DFT results

Within rev-vdW-DF2, the band of the rock of CH3 bonded to Si (mixed with the wag of SiH2 bonded to C and Ge; the higher in wavenumber of 2 such; 2 modes per cell) at the reacting site after the step SiH3CH3(g) → SiH2CH3* + H* (at the two atoms of one dimer (bare Ge and bare Ge)) on (2×1) Si(001) with H termination everywhere else (2.4 nm² supercell) (remark: not checked against measurements; the product may have lower forms) is found to have an infrared intensity I$_⊥$ (per cell, field perpendicular to the surface plane) of 91 km/mol.

Within PBEsol, the band of the rock of CH3 bonded to N (mixed with the bend of CH bonded to two C and Hf; the 3rd highest in wavenumber of 3 such; 4 modes per cell) at the reacting site after the step O-H* + HfCp(NMe2)3 → O-Hf(C5H5)(NMe2)2* + HNMe2 on alpha-cristobalite SiO$_2$ (101) surface carrying 4.9 × 10¹⁴ single silanols/cm² (1.6 nm² supercell) (remark: not checked against measurements; the product may have lower forms) is found to have an infrared intensity I$_⊥$ (per cell, field perpendicular to the surface plane) of 40 km/mol.